optB88-vdW run on Pd3Se(1 0 0) surface (space group Cmcm), 11.5 Å thick film finished: work function = 4.6 eV
HSE run on Gd2OS2(0 1 0) surface (space group P21/c), 10.4 Å thick film finished: electron affinity = 3.2 eV